compound & case & functional & remark & quadrupole coupling C_Q of ¹⁷O [MHz] \\
\hline
amorphous InGaZnO4 (cooled at 270 K/ps) & O atom (bonded to 1 In and 2 Ga at 1.85 to 2.11 Å), defect-free, quenched sample 8 & LAK on r2SCAN geometries & such values missed their lab check; a learned potential made the glass & 4.90 \\